| crystal | space group | system | method | result | measured |
|---|---|---|---|---|---|
| Ba4ZnGaN4 | C2/m | - | optB86b-vdW | D_calc 5.57 g/cm³; energy above the lowest-energy combination of other phases 38 meV per atom; Fermi-level density of states 0.36 per eV per atom | - |
| Sc2BS | R-3m | - | DFT-r2SCAN | D_calc 3.36 g/cm³; energy above the lowest-energy combination of other phases 227 meV per atom; cohesive energy 5.50 eV/atom; Fermi-level density of states 0.48 per eV per atom | - |
| BeCdP4Zn2 | P2_1, No. 4 | - | DFT-r2SCAN | D_calc 4.56 g/cm³; energy above the lowest-energy combination of other phases 118 meV per atom; cohesive energy 2.85 eV/atom | - |
| Mg2O8Si3 | C2/m, No. 12 | - | DFT-r2SCAN | D_calc 3.69 g/cm³; cohesive energy 6.02 eV/atom | - |
| AlGa2Ni2 | P-3m1, No. 164 | - | DFT-r2SCAN | D_calc 6.98 g/cm³; energy above the lowest-energy combination of other phases -7 meV per atom; cohesive energy 4.22 eV/atom; Fermi-level density of states 0.25 per eV per atom | - |
| B2K3O12Ta3 | P-62m, No. 189 | - | DFT-r2SCAN | D_calc 5.54 g/cm³; energy above the lowest-energy combination of other phases -16 meV per atom; cohesive energy 6.51 eV/atom | density = 5.61 g/cm³ (single crystal, measured density) |
| Cu3NaS3 | P6_3/mmc, No. 194 | without spin polarization | r2SCAN+rVV10 | D_calc 4.31 g/cm³; cohesive energy 3.74 eV/atom; Fermi-level density of states 0.694 per eV per atom | - |
| B2Cr2Si | Cmmm, No. 65 | - | DFT-r2SCAN | D_calc 5.84 g/cm³; energy above the lowest-energy combination of other phases 30 meV per atom; cohesive energy 5.13 eV/atom; Fermi-level density of states 0.29 per eV per atom | - |
| Mg2O3V | I4/mmm, No. 139 | - | DFT-r2SCAN | D_calc 4.28 g/cm³; energy above the lowest-energy combination of other phases 29 meV per atom; cohesive energy 5.48 eV/atom | - |
| Ni2TaZr3 | Fd-3m, No. 227 | - | DFT-r2SCAN | D_calc 8.88 g/cm³; cohesive energy 5.94 eV/atom; Fermi-level density of states 1.034 per eV per atom | - |
| Cl6VW | P-31m, No. 162 | - | r2SCAN+U+rVV10 | D_calc 3.77 g/cm³; energy above the lowest-energy combination of other phases 49 meV per atom | - |
| O6Sr3W | I4_1, No. 80 | without spin polarization | r2SCAN+U | D_calc 6.27 g/cm³ | - |
| AsCs3Te3 | P2_13, No. 198 | - | DFT-r2SCAN | D_calc 3.95 g/cm³; energy above the lowest-energy combination of other phases 14 meV per atom; cohesive energy 2.60 eV/atom | - |
| Au4Ga30PdY5 | P4/m, No. 83 | - | DFT-r2SCAN | D_calc 7.51 g/cm³; energy above the lowest-energy combination of other phases 42 meV per atom; cohesive energy 3.45 eV/atom; Fermi-level density of states 0.25 per eV per atom | - |
| KN2W | P4/nmm, No. 129 | - | rev-vdW-DF2 | D_calc 6.41 g/cm³; energy above the lowest-energy combination of other phases 83 meV per atom; Fermi-level density of states 0.18 per eV per atom | - |
| YTc3Si | P4/nmm | - | r2SCAN+rVV10 | D_calc 7.98 g/cm³; cohesive energy 6.24 eV/atom; Fermi-level density of states 0.719 per eV per atom | - |
| Pr2Sn2O7 | Fd-3m | - | r2SCAN+rVV10 | D_calc 6.95 g/cm³; energy above the lowest-energy combination of other phases -127 meV per atom | - |
| B2MgO4 | R-3, No. 148 | - | DFT-r2SCAN | D_calc 3.12 g/cm³; energy above the lowest-energy combination of other phases 99 meV per atom; cohesive energy 6.30 eV/atom | - |
| BaMgI4 | Pnma | - | r2SCAN+rVV10 | D_calc 4.18 g/cm³; energy above the lowest-energy combination of other phases 82 meV per atom; cohesive energy 3.20 eV/atom | - |
| Al3BeF13LiNO2 | R3m, No. 160 | - | r2SCAN+rVV10 | D_calc 1.89 g/cm³; energy above the lowest-energy combination of other phases 63 meV per atom; cohesive energy 4.93 eV/atom | - |
| InIrMg | P4_2/mmc, No. 131 | - | DFT-r2SCAN | D_calc 8.99 g/cm³; energy above the lowest-energy combination of other phases -53 meV per atom; cohesive energy 4.16 eV/atom; Fermi-level density of states 0.30 per eV per atom | - |
| Hf4O16Sn3Ti | P1, No. 1 | - | DFT-r2SCAN | D_calc 8.03 g/cm³; energy above the lowest-energy combination of other phases 34 meV per atom; cohesive energy 6.54 eV/atom | - |
| N2ScZr | P4/mmm, No. 123 | - | DFT-r2SCAN | D_calc 5.82 g/cm³; energy above the lowest-energy combination of other phases 22 meV per atom; cohesive energy 6.90 eV/atom; Fermi-level density of states 0.21 per eV per atom | - |
| B9Cd2N9 | P2/m, No. 10 | - | DFT-r2SCAN | D_calc 3.30 g/cm³; energy above the lowest-energy combination of other phases 30 meV per atom; cohesive energy 6.26 eV/atom; Fermi-level density of states 0.04 per eV per atom | - |
| DyMg3 | Fm-3m, No. 225 | - | DFT-r2SCAN | D_calc 4.04 g/cm³; energy above the lowest-energy combination of other phases -19 meV per atom; Fermi-level density of states 0.46 per eV per atom | - |
| alpha-Cl2Mg | - | - | r2SCAN+rVV10 | D_calc 2.38 g/cm³; energy above the lowest-energy combination of other phases -1445 meV per atom; cohesive energy 3.71 eV/atom | density = 2.325 g/cm³ (hexagonal, observed), cohesive energy = 3.54 eV per atom (heats of formation) |
| Ga2GeN4Zn | Pmn2_1, No. 31 | - | DFT-r2SCAN | D_calc 6.10 g/cm³; energy above the lowest-energy combination of other phases -1 meV per atom; cohesive energy 4.27 eV/atom | - |
| Nb6PbPt | Pm-3, No. 200 | - | DFT-r2SCAN | D_calc 10.96 g/cm³; energy above the lowest-energy combination of other phases 90 meV per atom; cohesive energy 6.05 eV/atom; Fermi-level density of states 1.49 per eV per atom | - |
| O6P4Se | P2_1/c, No. 14 | - | r2SCAN+rVV10 | D_calc 2.82 g/cm³; energy above the lowest-energy combination of other phases 149 meV per atom; cohesive energy 4.61 eV/atom | - |
| MoS2Te2W | Pmma, No. 51 | - | r2SCAN+rVV10 | D_calc 7.56 g/cm³; energy above the lowest-energy combination of other phases 49 meV per atom; cohesive energy 4.80 eV/atom | - |
| F2O | Aea2, No. 41 | - | r2SCAN+rVV10 | D_calc 2.16 g/cm³; cohesive energy 1.56 eV/atom | - |
| OSn3Ti5 | P6_3/mcm, No. 193 | - | r2SCAN+rVV10 | D_calc 6.85 g/cm³; energy above the lowest-energy combination of other phases 10 meV per atom; cohesive energy 5.17 eV/atom; Fermi-level density of states 0.60 per eV per atom | - |